First-principles data

compound & case & theory & remark & κ_Eck at 100 °C for the highest-lying TS & κ_Eck at 200 °C for the highest-lying TS & κ_Eck at 300 °C for the highest-lying TS & κ_Eck at 400 °C for the highest-lying TS \\
\hline
gas-phase protolysis Ru(CH2CHCH2)2(cod) + CH3OH → Ru(CH2CHCH2)(CH3O)(cod) + CH3CHCH2 & cod: 1,5-cyclooctadiene & ωB97M-V//ωB97X-D3(BJ) & - & 2.4 & 1.7 & 1.4 & 1.3 \\
gas-phase protolysis Ni(dmap)2 + N2H4 → Ni(NH2NH)(dmap) + Hdmap & Hdmap: 1-dimethylamino-2-propanol, dmap: 1-dimethylamino-2-propoxide & ωB97M-V//ωB97X-D3(BJ) & spin-contaminated & 1 & 1 & 1 & 1 \\
gas-phase ligand-exchange reaction of CrO2Cl2 with SiH3N(CH3)2 to form CrO2(N(CH3)2)Cl and SiH3Cl & - & ωB97M-V//ωB97X-D3(BJ) & - & 1 & 1 & 1 & 1 \\
the gas-phase protolysis TiCp(OH)Cl2 + H2O → TiCp(OH)2Cl + HCl & - & ωB97M-V//ωB97X-D3(BJ) & - & 1 & 1 & 1 & 1 \\
bimolecular oxidative-addition reaction between Pt(CH3)2(CO)2(g) and SiH2Cl2(g) producing Pt(SiH2Cl)(CH3)2Cl(CO)2(g) & - & ωB97M-V//ωB97X-D3(BJ) & - & 1 & 1 & 1 & 1 \\